Simulation summary

We ran r2SCAN on Ti6PdSb2 in P-62m and found that its bulk modulus is 130 GPa.